Simulation summary

Calculations on Bi2In4S9(001) deposited on KLaO2(10-14) with r²SCAN+rVV10 with HSE06 band edges yield a band offset VBM(film) − VBM(substrate) of 0.456 eV and a band offset CBM(film) − CBM(substrate) of -2.37 eV.
Calculations on Fm-3m HfO2(110) on Amm2 BaTiO3(010) with r²SCAN+rVV10 with HSE06 band edges yield a band offset VBM(film) − VBM(substrate) of 0.372 eV and a band offset CBM(film) − CBM(substrate) of 2.29 eV.
Calculations on Zr2N2S(0001) deposited on Te(10-10) with r²SCAN+rVV10 with HSE06 band edges yield a band offset VBM(film) − VBM(substrate) of -0.778 eV and a band offset CBM(film) − CBM(substrate) of 0.241 eV.
Calculations on MgSe2(100) deposited on BaSnO3(100) with r²SCAN+rVV10 with HSE06 band edges yield a band offset VBM(film) − VBM(substrate) of 1.72 eV and a band offset CBM(film) − CBM(substrate) of 1.80 eV.
Calculations on I41/amd NbBO4(110) on R-3c Al2O3(01-12) with r²SCAN+rVV10 with HSE06 band edges yield a band offset VBM(film) − VBM(substrate) of 0.287 eV and a band offset CBM(film) − CBM(substrate) of -3.61 eV.
Calculations on TiS2(0001) deposited on Bi2O3(010) with r²SCAN+rVV10 with HSE06 band edges yield a band offset VBM(film) − VBM(substrate) of 0.289 eV and a band offset CBM(film) − CBM(substrate) of -2.16 eV.
Calculations on HfS2(0001) deposited on rhombohedral InSe(0001) with r²SCAN+rVV10 with HSE06 band edges yield a band offset VBM(film) − VBM(substrate) of -0.870 eV and a band offset CBM(film) − CBM(substrate) of -0.148 eV.
With r²SCAN+rVV10 with HSE06 band edges, we obtain for InS(100) deposited on HfSe3(101) a band offset VBM(film) − VBM(substrate) of -0.702 eV and a band offset CBM(film) − CBM(substrate) of 0.359 eV.
With r²SCAN+rVV10 with HSE06 band edges, we obtain for InGaAs2(100) [zincblende (110)] deposited on ScNbO4(110), lattice match 2 a band offset VBM(film) − VBM(substrate) of 3.65 eV and a band offset CBM(film) − CBM(substrate) of -0.930 eV.
With r²SCAN+rVV10 with HSE06 band edges, we obtain for hexagonal BN(0001) deposited on CsO(010), lattice match 2 a band offset VBM(film) − VBM(substrate) of -2.90 eV and a band offset CBM(film) − CBM(substrate) of -0.608 eV.
Calculations on P41212 TeO2(100) on R-3c ScBO3(10-14) with r²SCAN+rVV10 with HSE06 band edges yield a band offset VBM(film) − VBM(substrate) of 1.09 eV and a band offset CBM(film) − CBM(substrate) of -1.10 eV.
With r²SCAN+rVV10 with HSE06 band edges, we obtain for BaO(100) deposited on AlInN2(100) [wurtzite (11-20)] a band offset VBM(film) − VBM(substrate) of -1.66 eV and a band offset CBM(film) − CBM(substrate) of -0.953 eV.
Calculations on HfS2(0001) deposited on BeTe(110) with r²SCAN+rVV10 with HSE06 band edges yield a band offset VBM(film) − VBM(substrate) of -1.22 eV and a band offset CBM(film) − CBM(substrate) of -1.76 eV.
Calculations on F-43m CdSe(110) on P42/mnm TiO2(110) with r²SCAN+rVV10 with HSE06 band edges yield a band offset VBM(film) − VBM(substrate) of 2.35 eV and a band offset CBM(film) − CBM(substrate) of 0.368 eV.
With r²SCAN+rVV10 with HSE06 band edges, we obtain for SrS2(112) deposited on BaSnO3(110) a band offset VBM(film) − VBM(substrate) of 2.85 eV and a band offset CBM(film) − CBM(substrate) of 2.64 eV.
With r²SCAN+rVV10 with HSE06 band edges, we obtain for La2SiO5(100) deposited on CaMoO4(112) a band offset VBM(film) − VBM(substrate) of 0.362 eV and a band offset CBM(film) − CBM(substrate) of 1.78 eV.